Calculated properties

Formula; Space group; Case; Method; Remark; Result
ZnInGaO4; R3m; Zr on Ga's site, ordered model, charge +1, no free-carrier scattering, averaged over directions; HSE06 (partly with r2SCAN force constants) + T-matrix and Boltzmann transport; "the same calculation in r2SCAN missed its lab check on dopants that give free carriers; the defect's scattering is probably a little low; the real, disordered material conducts heat much less well"; "lattice contribution to the thermal conductivity at 300 K with 1 × 10¹⁷ defects per cm³ 25.4 W/(m·K); κ_L at 300 K with 1 × 10¹⁸ defects/cm³ 25.4 W/(m·K); phononic thermal conductivity at 300 K with 1 × 10¹⁹ defects per cubic centimetre 25.3 W/(m·K); lattice thermal conductivity at 300 K for a defect concentration of 1 × 10²⁰ cm⁻³ 24.1 W/(m·K); lattice thermal conductivity (LTC) with 1 × 10^21 defects/cm^3 at T = 300 K 18.7 W/(m·K)"
4H-silicon carbide; P6_3mc; Te at the C position, 4H, C(k) site, q = +2, defect concentration 1×10²⁰ cm⁻³, free-carrier scattering neglected; HSE06 (partly with r2SCAN force constants) + T-matrix and Boltzmann transport; "the same calculation in r2SCAN missed its lab check on dopants that give free carriers; the defect's scattering is probably a little low; from a small supercell, whose images affect the defect strongly"; "in-plane (⊥ c) lattice thermal conductivity at 300 K 151 W/(m·K); lattice thermal conductivity along the c axis at 300 K 133 W/(m·K)"
cubic boron arsenide; -; F at the As position, +1 charge state, 1 unpaired spin, F displaced from the lattice site on relaxation, without phonon-carrier scattering; PBEsol (partly with r2SCAN force constants) + T-matrix and Boltzmann transport; "the same calculation in r2SCAN missed its lab check on dopants that give free carriers; leaves out scattering by the defect's spin or reorientation; rough, as it's largely extrapolated to long waves; from a small supercell, whose images affect the defect strongly"; lattice thermal conductivity (LTC) with 1 × 10^21 defects/cm^3 at T = 300 K 27.8 W/(m·K)
aluminum nitride; -; Cl at the N position, q = +2, without phonon-carrier scattering, orientational average; PBEsol (partly with r2SCAN force constants) + T-matrix and Boltzmann transport; "the same calculation in r2SCAN missed its lab check on dopants that give free carriers; the defect's scattering is probably a little low"; "lattice contribution to the thermal conductivity at 300 K with 1 × 10¹⁷ defects per cm³ 312 W/(m·K); κ_L at 300 K with 1 × 10¹⁸ defects/cm³ 306 W/(m·K); phononic thermal conductivity at 300 K with 1 × 10¹⁹ defects per cubic centimetre 263 W/(m·K); lattice thermal conductivity at 300 K for a defect concentration of 1 × 10²⁰ cm⁻³ 150 W/(m·K); lattice thermal conductivity (LTC) with 1 × 10^21 defects/cm^3 at T = 300 K 61.7 W/(m·K)"